Simulation summary

## Ca4Al2Sb2Se3 [R-3m], neutral Se vacancy defect, at the Se-rich extreme
r2SCAN results
formation enthalpy: 5.16 eV

## LiEuN [P42/mmc], neutral N vacancy defect, at the N-rich extreme
r2SCAN results
formation enthalpy: 2.69 eV

## LiFe3Rh4 [Im-3m], neutral Fe vacancy defect, at the Fe-rich extreme
r2SCAN results
formation enthalpy: 2.86 eV

## MoB2O4 [I-42d], neutral Mo vacancy defect, at the Mo-rich extreme
r²SCAN+U results
formation enthalpy: 2.04 eV

## Rb6Fe6SnSi17O48 [P1], neutral O vacancy defect, at the O-rich extreme
r²SCAN+U results
formation enthalpy: 2.47 eV

## Tl7Sc9O24 [P-1], neutral O vacancy defect, at the O-rich extreme
r2SCAN results
formation enthalpy: 2.01 eV

## LiScHf4Zr15O39 [P1], neutral Zr vacancy defect, at the Zr-rich extreme
r2SCAN results
formation enthalpy: 0.86 eV

## ZnGaAlO4 [Imma], neutral O vacancy defect, at the O-rich extreme
r2SCAN results
formation enthalpy: 5.52 eV

## NiTi(BO3)2 [R-3], neutral O vacancy defect, at the O-rich extreme
r²SCAN+U results
formation enthalpy: 6.11 eV

## ordered LiGa0.5Al0.5O2 [R-3m], neutral Ga vacancy defect, at the Ga-rich extreme
r2SCAN results
formation enthalpy: 9.51 eV

## Ca2AgCd3As4 [Pm], neutral Ca vacancy defect, at the Ca-rich extreme
r2SCAN results
formation enthalpy: 4.48 eV

## Mn2GaO6 [Pbcn], neutral O vacancy defect, at the O-rich extreme
r2SCAN results
formation enthalpy: 0.80 eV

## Ag2Cd3Br8 [R-3m], neutral Br vacancy defect, at the Br-rich extreme
r²SCAN+rVV10 results
formation enthalpy: 3.12 eV

## Ba8ScHf3Ta4O24 [P4/mmm], neutral O vacancy, O-rich
r2SCAN results
formation enthalpy: 6.82 eV

## hexagonal YGaO3 [P63cm], neutral O vacancy defect, at the O-rich extreme
r2SCAN results
formation enthalpy: 4.86 eV

## Mo2AlC MAX phase, neutral Al vacancy defect, at the Al-rich extreme
r2SCAN results
formation enthalpy: 2.07 eV